When F on O's site next to Zr on La's site in hexagonal La2O3 (P-3m1) (in its lowest form at each charge) is calculated with DFT-HSE06 (remark: the supercell may bias an open shell's anisotropy; a charge isn't stable at this strain; not checked against measurements), the ΔE_form (+2% biaxial strain, (001) plane, q = +1, E_F at VBM) is 89 meV. We ran DFT-HSE06 on N on C's site next to interstitial H in 4H-SiC (P63mc) (in its lowest form at each charge) (remark: the pair may not be bound; it may have changed its form; not checked against measurements) and found that its ΔE_form (+2% biaxial strain, (001) plane, q = +2, E_F at VBM) is 137 meV. When a F interstitial complexed with S at the O position in monoclinic HfO2 (energetically preferred configuration in each charge state) is calculated with DFT-HSE06 (remark: it may have changed its form; not checked against measurements), the ΔE_form (+2% biaxial strain, (001) plane, q = +1, E_F at VBM) is -357 meV.